| formula | case | functional | remark | result |
|---|---|---|---|---|
| amorphous Ta2O5 with 4.7 OH/nm² | reaction O-H* + HfCl4 → O-HfCl3* + HCl at a full inhibitor layer of trimethoxy(propyl)silane (bound by Si(nPr)(OMe)3 + H* → SiC5H13O2* + CH4O; 1.6 per nm²), less one molecule per cell,, 1.27 nm² cell, gas at 10 Pa | transition-state theory on ωB97M-V//r2SCAN+rVV10 | not checked against measurements; one patch of a glass that a learned potential made; the slab has a lower form; with estimated vibrations | log10 of the net rate per site in s⁻¹, ignoring competing reactions (150 °C) 4.1; log10 of the net rate per site in s⁻¹, ignoring competing reactions (250 °C) 4.1; log10 of the net rate per site in s⁻¹, ignoring competing reactions (350 °C) 4.1 |
| H/O/TiN(111) with a full O layer on the next-layer N sites and an H:O ratio of 1:3, H sitting on O | reaction O-H* + HfCp2Me2 → O-Hf(C5H5)Me2* + CpH (HfCp2Me2 = bis(cyclopentadienyl)dimethylhafnium), 0.93 nm² cell, gas at 10 Pa | transition-state theory on rev-vdW-DF2//r2SCAN+rVV10 | this method missed its lab check on sticking probabilities; a lower path may exist; a structure isn't fully relaxed; crowded by its periodic images; the path was followed in a higher electronic state; the saddle may be that of another motion; with estimated vibrations | log10 of the net rate per site in s⁻¹, ignoring competing reactions (150 °C) -11.7; log10 of the net rate per site in s⁻¹, ignoring competing reactions (250 °C) -9.7; log10 of the net rate per site in s⁻¹, ignoring competing reactions (350 °C) -8.3; log10 of the net rate per site in s⁻¹, ignoring competing reactions (450 °C) -7.3 |
| bare Cu(111) | reaction [C4H9S]* + Hf(NEtMe)4 → NEtMe* + [C4H9S]Hf(NEtMe)3* (Hf(NEtMe)4 = tetrakis(ethylmethylamido)hafnium) at a full inhibitor layer of butanethiol (bound by BuSH → C4H9S* + ½ H2; 6.1 per nm²), 1.48 nm² cell, gas at 10 Pa | transition-state theory on r2SCAN+rVV10 | not checked against measurements; a higher saddle may lie on the way; a product has no bond to the surface, and might desorb; a surface atom is drawn up, over an unknown barrier; an inhibitor lifts off the surface, over an unknown barrier; from a constrained structure, not a true saddle; the product can fall back, so it assumes a further step that takes 1 s; the separated products may be too high; with estimated vibrations | log10 of the net rate per site in s⁻¹, ignoring competing reactions (150 °C) -42.4; log10 of the net rate per site in s⁻¹, ignoring competing reactions (250 °C) -37.5; log10 of the net rate per site in s⁻¹, ignoring competing reactions (350 °C) -34.1 |
| hydroxylated monoclinic ZrO2 (-111) surface with a bridging OH density of 4.5 nm⁻² | reaction Ru(chd)(CO)3 → RuC9H8O3* (in which its C bonds to the surface's O; Ru(chd)(CO)3 = tricarbonyl(1,3-cyclohexadiene)ruthenium), 1.33 nm² cell, gas at 10 Pa | transition-state theory on rev-vdW-DF2//r2SCAN+rVV10 | this method missed its lab check on sticking probabilities; the product can fall back, so it assumes a further step that takes 1 s; with estimated vibrations | log10 of the net rate per site in s⁻¹, ignoring competing reactions (150 °C) -14.2; log10 of the net rate per site in s⁻¹, ignoring competing reactions (250 °C) -14.6; log10 of the net rate per site in s⁻¹, ignoring competing reactions (350 °C) -14.9; log10 of the net rate per site in s⁻¹, ignoring competing reactions (450 °C) -15.1 |